Simulation summary

When Sr2MnFeO5 (space group Fmmm) is calculated with PBE+U, the largest on-site spin moment is 4.160 Bohr magnetons.
When InVAs2I2 (space group Cm) is calculated with PBE+D3(BJ), the largest on-site spin moment is 0.872 Bohr magnetons.
We ran vdW-DF-C09 on Fe5Co4Pd (space group P4/mmm) (+2% biaxial strain in the (001) plane, other dimensions held) and found that its largest on-site spin moment is 2.972 Bohr magnetons.
We ran PBE+U on Ba2YVO6 (space group Fm-3m) and found that its largest on-site spin moment is 0.000 Bohr magnetons.